{"compound": "LaCrO₄F", "space_group": "No. 12", "method": "r²SCAN", "nearest neighbours (Cr–O) [Å]": 1.61, "nearest neighbours (La–F) [Å]": 2.33}
{"compound": "YMg2Cr3S8", "space_group": "R-3m", "method": "r²SCAN", "nearest neighbours (Mg–S) [Å]": 2.42, "nearest neighbours (Cr–S) [Å]": 2.44, "nearest neighbours (Y–S) [Å]": 2.67}
{"compound": "La₃Ir₂Ga₂", "space_group": "No. 57", "method": "r²SCAN", "nearest neighbours (Ir–Ga) [Å]": 2.61, "nearest neighbours (La–Ir) [Å]": 2.91, "nearest neighbours (La–Ga) [Å]": 3.11}
{"compound": "AlSCl", "space_group": "No. 29", "method": "r2SCAN+rVV10", "nearest neighbours (Al–Cl) [Å]": 2.08, "nearest neighbours (Al–S) [Å]": 2.28}
{"compound": "Sr₂Ag₃", "space_group": "No. 63", "method": "r²SCAN", "nearest neighbours (Ag–Ag) [Å]": 2.72, "nearest neighbours (Sr–Ag) [Å]": 3.24}
{"compound": "CaAg₄Zn₈", "space_group": "No. 139", "method": "r²SCAN", "nearest neighbours (Zn–Zn) [Å]": 2.54, "nearest neighbours (Ag–Zn) [Å]": 2.64, "nearest neighbours (Ca–Zn) [Å]": 3.20}
{"compound": "HfNbCuSi₂", "space_group": "No. 12", "method": "r²SCAN", "nearest neighbours (Cu–Si) [Å]": 2.28, "nearest neighbours (Nb–Si) [Å]": 2.63, "nearest neighbours (Hf–Si) [Å]": 2.69}
{"compound": "C₈H₈Br₂CoN₂S₂", "space_group": "No. 15", "method": "r2SCAN+rVV10", "nearest neighbours (N–H) [Å]": 1.02, "nearest neighbours (H–C) [Å]": 1.08, "nearest neighbours (N–C) [Å]": 1.32, "nearest neighbours (C–C) [Å]": 1.38, "nearest neighbours (C–S) [Å]": 1.70, "nearest neighbours (Co–S) [Å]": 2.27}
{"compound": "PuTc₄As₂", "space_group": "No. 65", "method": "r²SCAN", "nearest neighbours (Tc–As) [Å]": 2.50, "nearest neighbours (Pu–As) [Å]": 3.16}
{"compound": "C₁₇H₁₁AuClN₅Pt", "space_group": "No. 36", "method": "r2SCAN+rVV10", "nearest neighbours (C–H) [Å]": 1.08, "nearest neighbours (C–N) [Å]": 1.17, "nearest neighbours (Pt–N) [Å]": 1.93, "nearest neighbours (Au–N) [Å]": 1.95, "nearest neighbours (Pt–Cl) [Å]": 2.31}
{"compound": "Rh6IrZn", "space_group": "P4/mmm", "method": "r²SCAN", "nearest neighbours (Rh–Ir) [Å]": 2.67, "nearest neighbours (Rh–Rh) [Å]": 2.67, "nearest neighbours (Rh–Zn) [Å]": 2.69}
{"compound": "V₄InC₂P", "space_group": "No. 187", "method": "r²SCAN", "nearest neighbours (V–C) [Å]": 2.01, "nearest neighbours (V–P) [Å]": 2.39, "nearest neighbours (V–In) [Å]": 2.92}
{"compound": "Ca₂GeN₂", "space_group": "No. 64", "method": "r²SCAN", "nearest neighbours (Ge–N) [Å]": 1.85, "nearest neighbours (Ca–N) [Å]": 2.39}
{"compound": "Ba₃SnO", "space_group": "No. 74", "method": "r2SCAN+rVV10", "nearest neighbours (Ba–O) [Å]": 2.72, "nearest neighbours (Ba–Sn) [Å]": 3.69}
{"compound": "Hf₂ZrNbN₄", "space_group": "No. 10", "method": "r²SCAN", "nearest neighbours (Hf–N) [Å]": 2.21, "nearest neighbours (Zr–N) [Å]": 2.29, "nearest neighbours (Nb–N) [Å]": 2.30}
{"compound": "CoSb2", "space_group": "Pnnm", "method": "r²SCAN", "nearest neighbours (Co–Sb) [Å]": 2.55}
{"compound": "Ba₇Ru₄O₁₅Br₂", "space_group": "No. 166", "method": "r²SCAN", "nearest neighbours (Ru–O) [Å]": 1.87, "nearest neighbours (Ba–O) [Å]": 2.55, "nearest neighbours (Ba–Br) [Å]": 3.31}
{"compound": "Au₂P₇", "space_group": "No. 12", "method": "r²SCAN", "nearest neighbours (P–P) [Å]": 2.19, "nearest neighbours (Au–P) [Å]": 2.34}
{"compound": "Y₂In₃Sn₃", "space_group": "No. 47", "method": "r²SCAN", "nearest neighbours (In–In) [Å]": 3.25, "nearest neighbours (Y–Sn) [Å]": 3.25, "nearest neighbours (In–Sn) [Å]": 3.26}
{"compound": "Gd₆AmO₁₂", "space_group": "No. 148", "method": "r²SCAN", "nearest neighbours (Am–O) [Å]": 2.08, "nearest neighbours (Gd–O) [Å]": 2.25}
{"compound": "Ag₃Au₃Sn₂", "space_group": "No. 12", "method": "r²SCAN", "nearest neighbours (Ag–Ag) [Å]": 2.75, "nearest neighbours (Au–Sn) [Å]": 2.86, "nearest neighbours (Au–Au) [Å]": 2.89}
{"compound": "Y₄Au₅In", "space_group": "No. 123", "method": "r²SCAN", "nearest neighbours (Y–Au) [Å]": 3.01, "nearest neighbours (Au–In) [Å]": 3.07}
{"compound": "ScIrZn", "space_group": "No. 63", "method": "r²SCAN", "nearest neighbours (Ir–Zn) [Å]": 2.59, "nearest neighbours (Sc–Ir) [Å]": 2.74}
{"compound": "PbMn3(BO3)4", "space_group": "R32", "method": "r2SCAN+U", "nearest neighbours (B–O) [Å]": 1.36, "nearest neighbours (Mn–O) [Å]": 1.90, "nearest neighbours (Pb–O) [Å]": 2.49}
{"compound": "NiCo₂Mn₃(PO₄)₆", "space_group": "No. 1", "method": "r2SCAN+U", "nearest neighbours (P–O) [Å]": 1.48, "nearest neighbours (Mn–O) [Å]": 1.82, "nearest neighbours (Ni–O) [Å]": 1.96, "nearest neighbours (Co–O) [Å]": 2.09}
{"compound": "W₄Mo₅Cr", "space_group": "No. 123", "method": "r²SCAN", "nearest neighbours (Mo–Cr) [Å]": 2.66, "nearest neighbours (W–Mo) [Å]": 2.72}
{"compound": "Ag₂Au₄Zn₅", "space_group": "No. 12", "method": "r²SCAN", "nearest neighbours (Au–Zn) [Å]": 2.55, "nearest neighbours (Ag–Zn) [Å]": 2.73}
{"compound": "Y₅Ni₂Te₂", "space_group": "No. 63", "method": "r2SCAN+rVV10", "nearest neighbours (Ni–Ni) [Å]": 2.44, "nearest neighbours (Y–Ni) [Å]": 2.84, "nearest neighbours (Y–Te) [Å]": 3.13}
{"compound": "Ac₄CoBr₅", "space_group": "No. 71", "method": "r2SCAN+rVV10", "nearest neighbours (Co–Ac) [Å]": 2.89, "nearest neighbours (Ac–Br) [Å]": 3.18}
{"compound": "SrNiP", "space_group": "No. 64", "method": "r²SCAN", "nearest neighbours (Ni–P) [Å]": 2.13, "nearest neighbours (Sr–Ni) [Å]": 3.11}
{"compound": "K₆GeBr₈", "space_group": "No. 148", "method": "r2SCAN+rVV10", "nearest neighbours (Ge–Br) [Å]": 2.83, "nearest neighbours (K–Br) [Å]": 3.26}
{"compound": "Rb₄MnAs₂S₈", "space_group": "No. 2", "method": "r2SCAN+rVV10", "nearest neighbours (As–S) [Å]": 2.13, "nearest neighbours (Mn–S) [Å]": 2.59, "nearest neighbours (Rb–S) [Å]": 3.21}